Computed values

r2SCAN+rVV10 gives a single Sn adatom at a close-packed step of Rh(100) (remark: this method missed its lab check on metal adatoms; the program warned about an electronic state; the slab's magnetism may be an artefact) an adsorption energy at the step's foot, from the free atom (negative if bound) of -6.020 eV. binary-encounter-Bethe (BEB) theory on G0W0 levels//ωB97X-D3(BJ) predicts that gaseous ScCl3(py) (name: trichloro(pyridine)scandium) (remark: not checked against measurements) has a total electron-impact ionization cross section at 12 eV of 0.668 Å², a total electron-impact ionization cross section at 15 eV of 4.34 Å², a total electron-impact ionization cross section at 20 eV of 10.3 Å², a total electron-impact ionization cross section at 30 eV of 18.7 Å², a total electron-impact ionization cross section at 50 eV of 25.3 Å² and a total electron-impact ionization cross section at 70 eV of 26.5 Å². PBE0-D3(BJ)/SMD//B3LYP-D4 gives aqueous-phase oxidation of GeH3-H at the Ge-H bond by the ClO⁻ anion (single-step oxidation in 1 M etchant, 3 extra water molecules treated explicitly) (remark: this method missed its lab check) a Gibbs energy of the reactant complex relative to the separated reactants (25 °C) of 26.0 kJ/mol, a Gibbs energy of the transition state relative to the separated reactants (Ge-O forms, H-O forms, Ge-H breaks and O-Cl breaks, 25 °C) of 107.4 kJ/mol and a Gibbs energy of the product complex relative to the separated reactants (25 °C) of -314.8 kJ/mol. LAK on r2SCAN geometries predicts that Si-doped InSb (F-43m, 4.5×10²⁰ cm⁻³, 3.12% of Sb sites substituted) (periodic dopant array, charge state q = 0, cell fixed to the undoped r2SCAN+rVV10 lattice, no SOC) (remark: not checked against measurements) has a shift of the valence band edge on doping (aligned at the host's cores) of 0.044 eV, a spectral weight kept by the valence band edge of 99 %, a share of the valence band edge on Si of 1.5 %, a shift of the conduction band edge on doping (aligned at the host's cores) of 0.044 eV, a spectral weight kept by the conduction band edge of 100 % and a share of the conduction band edge on Si of 1.2 %. ωB97X-D3(BJ) gives gaseous PdCp2⁺ (doublet, cation of: bis(cyclopentadienyl)palladium) (remark: a structure keeps a stray imaginary mode) a Hirshfeld charge on the Pd atom of 0.78 e, a Hirshfeld charge on each cyclopentadienyl ligand of 0.11 e, a Hirshfeld spin population on the Pd atom of 0.43 and a Hirshfeld spin population on each cyclopentadienyl ligand of 0.29. rev-vdW-DF2 predicts that the TS for inward diffusion of H at Mo(111) (9.7 hydrogen atoms per square nanometre adsorbed (5 per cell), the most weakly bound one between its most stable site up to 2.15 Å deep and its most stable site 2.15 to 4.3 Å deep, the others staying on the surface) has a vibrational frequency of H in the fixed host (lower of two modes across the path) of 1263 cm⁻¹ and a vibrational frequency of H in the fixed host (higher of two modes across the path) of 2055 cm⁻¹. optB86b-vdW on r2SCAN geometries predicts that Bi migration by the vacancy mechanism in W (Im-3m) (on W's site, paired with a vacancy of W) (remark: not checked against measurements) has a migration barrier (in all three dimensions) of 2.42 eV, a top of the highest hop in which the guest moves (above the lowest guest-vacancy pair) of 0.21 eV and a solute-vacancy binding energy (positive if they attract) of 1.27 eV. HSE predicts that the O_{i} defect in stibnite antimony trisulfide (remark: a lower state may be missing; this method missed its lab check) has a transition level above valence band (+4/0) of 0.53 eV, a transition level below conduction band (+4/0) of 1.31 eV, a transition level above valence band (0/-2) of 0.80 eV and a transition level below conduction band (0/-2) of 1.04 eV. LAK on r2SCAN geometries predicts that an O atom (bonded to 4 In; 3.28 Å from the defect) at an O vacancy holding one H (charge +1; as H on metal; the missing O was bonded to 4 In; nearest metals In at 2.2 Å, In at 2.3 Å, In at 2.3 Å, In at 2.4 Å and In at 3.6 Å) in amorphous InGaO_x (In/Ga = 3/1) (remark: such values missed their lab check; a learned potential made the glass) has a quadrupole coupling C_Q of ¹⁷O of -2.63 MHz. HSE predicts that Li on Al's site next to Ti on Al's site in wurtzite AlN (P63mc) (charge 0, spin 1/2, about Cs symmetry, nucleus: Al with 4 N at 1.87 to 1.90 Å, 1.89 Å from the atom with the most spin) (remark: the isotropic part lacks core polarization) has a principal ²⁷Al hyperfine value (smallest in size) of -24.9 MHz, a principal ²⁷Al hyperfine value (middle in size) of -28.0 MHz and a principal ²⁷Al hyperfine value (largest in size) of -28.8 MHz. harmonic transition-state theory on rev-vdW-DF2 gives the reaction Ir(CH2CHCHCH2)(Cp)* → Ir(Cp)* + CH2CHCHCH2* on Ir(211) precovered with 7.7 CO per nm² (1.82 nm² cell) (remark: this method missed its lab check on clean surfaces' barriers; the saddle has no imaginary mode on a rigid slab; may be too fast, as any rise to the separated fragments isn't counted) a log10 of the forward rate constant in s⁻¹ (200 °C) of 9.4, a log10 of the forward rate constant in s⁻¹ (300 °C) of 10.0, a log10 of the forward rate constant in s⁻¹ (400 °C) of 10.4 and a log10 of the reaction probability per collision from the gas (300 °C, if the layer doesn't block it) of 0.0. r2SCAN+rVV10 gives 1L AgInP2Se6 (CuInP2S6 prototype) (nonpolar reference, at the polar phase's lattice) (remark: not checked against measurements; it has no polar well) an energy relative to the polar form of -0.01 meV per 10-atom cell. PBEsol on HSE06 geometries gives a Si_{Zr}-N_{O} pair in m-zirconia (charge +2, spin 1/2, on the O site with 3 Zr at a mean 2.09 Å, about C1 symmetry, nucleus: Zr with 6 O at 2.05 to 2.28 Å and 1 N at 2.24 Å, 2.24 Å from the atom with the most spin) (remark: the isotropic part lacks core polarization) an axial ⁹¹Zr hyperfine coupling b (A∥ = a + 2b) of 0.55 MHz. r2SCAN with half a core hole gives an O atom (neighbours Ga at 1.86 Å (which has 4 O), Ga at 1.91 Å (5 O), In at 2.14 Å (6 O); 3.73 Å from the defect) at an O vacancy (charge +2; the missing O was bonded to 1 In and 2 Ga; nearest metals Ga at 2.5 Å, In at 2.7 Å, In at 3.4 Å, Ga at 3.6 Å and Ga at 3.7 Å) in amorphous InGaO_x (In/Ga = 1/5) (broadened by 1 eV, energy scale aligned to the experimental peak of ZnO) (remark: not checked against measurements; a learned potential made the glass; includes a lasting rearrangement of the glass) a peak cross-section of the O K-edge absorption (1st of 3 peaks) of 0.86 Mb, a peak cross-section of the O K-edge absorption (2nd of 3 peaks) of 0.92 Mb and a peak cross-section of the O K-edge absorption (3rd of 3 peaks) of 1.12 Mb. RPBE//rev-vdW-DF2 predicts that the reaction CH2NH2* → CHNH2* + H* on Al-terminated NiAl(100) has an activation barrier from the adsorbed reactant of 1.49 eV. r2SCAN+rVV10//rev-vdW-DF2 gives the reaction Si2H6* + F* → SiH3SiH2* + HF* on Ru/Si-terminated CsCl-type RuSi(110) precovered with 12.3 F per nm² (0.97 nm² of surface per periodic cell) (remark: not checked against measurements; the surface itself rearranges; the layer rearranges into a lower form than its reference; an adsorbed state may be short-lived; it may split as it lands; a pose with a barely broken bond is lower; an adsorbate has partly split; the layer has a lower arrangement that the search missed; may include a further rebuilding of the surface) a reaction energy (each species adsorbed separately) of -0.69 eV. LAK on r2SCAN geometries predicts that an O atom (bonded to 2 Ga and 1 Zn at 1.79 to 1.94 Å) in amorphous GaZnO_x (Ga/Zn = 1/1) (defect-free, melt-quenched sample 4) (remark: such values missed their lab check; a learned potential made the glass) has a quadrupole coupling C_Q of ¹⁷O of 5.09 MHz. r2SCAN on r2SCAN+rVV10 geometries gives a surface Al atom (bonded to 3 O and 2 Cl; 1.9 Å below the adsorbate-free surface's top heavy atom) beside the adsorbed product of the step O-H* + Zr(NMe2)4 → O-Zr(NMe2)3* + HNMe2 on chlorinated α-Al2O3(0001) (5.1 terminal Cl/nm², 5.1 bridging OH/nm²) (at a coverage of 0.73/nm²) (remark: the product may have lower forms) a Bader charge of Al (ground state) of 2.47 e and a Bader charge of Al (with the core hole, counting its charge) of 2.78 e. r2SCAN on HSE06 geometries gives the Ni_{B} defect in zinc-blende boron nitride (charge -1, spin 1, about Cs symmetry, nucleus: B with 4 N at 1.51 to 1.59 Å, 2.59 Å from the atom with the most spin, mean of 2 alike) a quadrupole coupling eQVzz/h of ¹¹B of -0.58 MHz and a net spin on the atom (in its Voronoi cell) of 0.003 electrons. LAK on r2SCAN geometries gives wurtzite CdS, space group P6₃mc (No. 186), doped with Ga at 2.78% of the Cd sites (5.5×10^20 cm^-3) (periodic dopant array, charge state q = 0, cell fixed to the undoped r2SCAN+rVV10 lattice, no SOC) (remark: not checked against measurements) a band velocity relative to the undoped band's (corrected for the array's band folding, at the Fermi surface) of 0.99, a spectral weight kept by the unfolded band (at the Fermi surface) of 90 %, a share of the band on Ga (at the Fermi surface) of 6.4 % and a share of the band on the replaced atom before doping (at the Fermi surface) of 1.3 %. rev-vdW-DF2 gives the band of the Si-Si stretch of SiH bonded to two Cl and Si (mixed with the symmetric Si-Cl stretch of Cl bonded to Si; motion of the slab's own bonds; one mode per cell) at the reacting site after the step SiH2Cl2(g) → SiHCl2* + H* (at the two atoms of one dimer (bare Si and bare Si)) on clean Si0.75Ge0.25(001)(2×1) (cell covering 2.4 square nanometres) (remark: the product may have lower forms) a harmonic wavenumber of 430 cm-1. HSE06 ΔSCF predicts that an added N atom (bonded to 2 H at 1.00 to 1.01 Å and 1 Si at 1.71 Å; 0.3 Å into the amorphous SiO2 from the Si/SiO2 interface at the channel's upper face) at a Si dangling bond (backed by two Si and one O) with added NH2 (charge 0; 0.2 Å into the amorphous SiO2 from the Si/SiO2 interface at the channel's upper face) in a stack of HfO2/SiO2 gate stack on Si(001) (remark: atoms' shifts narrowly missed their lab check; one small model of the interface) has a core-level N 1s binding energy (from the valence band maximum of Si, calibrated to one measured line) of 397.45 eV. r2SCAN+rVV10//rev-vdW-DF2 predicts that the reaction Cu(hfac)(cod)* → Cu(CF3C(O)CC(CF3)O)(cod)* + H* on Al-terminated θ-CuAl2(001) precovered with 21.9 Cu per nm² (1.83 nm² cell, cod: 1,5-cyclooctadiene, hfac: hexafluoroacetylacetonate) (remark: the same calculation in rev-vdW-DF2 missed its lab check on clean surfaces' barriers; the barrier may be far too high, as the path may not begin at the reactant's lowest pose; counts from the reactant's rearranged layer; the top may be too high, as its layer is in a higher form than the reactant's; the layer is metastable) has an energy of the transition state relative to the gas-phase reactant of -1.45 eV. r2SCAN+rVV10 gives the reaction Si-O + CH3OH → Si-OCH3 + H-O of one molecule with one Si-O bond in Si32P4O74 model of phosphosilicate glass with one phosphorus atom per eight silicon atoms (at one 1.63 Å bond picked for a low transition state and for a low product, with the attacked Si bonded to 4 O, and the leaving O to 2 Si at an angle of 126° to the bond, with the molecule beside it, before it reacts) (remark: the glass is a bond-switching model) a Bader charge of the attacked Si of 3.26 e, a Bader charge of the leaving O of -1.63 e, a Bader charge of the molecule's O of -1.17 e and a Bader charge of the transferred H of 0.61 e.